DFT results

crystal	system	method	remark	core-level C 1s binding-energy shift (relative to C bonded to 3 H and C in gaseous AlEt3) [eV]
fluorinated monoclinic HfO$_2$($\bar{1}$11) surface (18.3 F/nm²)	C atom (bonded to 3 H and C; C-C 1.52 Å) of intact adsorbed AlEt3, surface concentration Γ = 0.76 nm⁻²	PBEsol ΔSCF on r²SCAN+rVV10 geometries	not checked against measurements; the surface is metastable, as it has a lower form; partly dissociated, with a bond stretched by over 18%; a bond of the surface opens	0.23